Calculated properties

HfZrO4 (Pc), Al on Zr's site next to Al on Zr's site, polar orthorhombic phase, Hf and Zr in alternate (001) planes, charge -1, spin 1/2, about C1 symmetry, nucleus: Zr with 7 O at 2.04 to 2.32 Å, 3.55 Å from the atom with the most spin by HSE06 (remark: this charge is never the stable one) → ⁹¹Zr quadrupole coupling constant C_Q -21.2 MHz, η 0.69, atomic spin population (Voronoi partitioning) 0.001 electrons, site-projected net spin of s character (PAW sphere) -0.001 electrons
baddeleyite (ZrO2), F_O-Sr_Zr pair, charge 0, spin 1/2, on the O site with 3 Zr at a mean 2.09 Å, about C1 symmetry, nucleus: Zr with 7 O at 2.03 to 2.44 Å, 2.05 Å from the atom with the most spin by HSE06 (remark: this charge is never the stable one) → ⁹¹Zr quadrupole coupling constant C_Q 30.0 MHz, η 0.39, atomic spin population (Voronoi partitioning) -0.018 electrons, site-projected net spin of s character (PAW sphere) -0.002 electrons, l = 1 component of the spin population in the atom's PAW sphere -0.001 electrons, d-projected spin magnetization within the atom's PAW sphere -0.013 electrons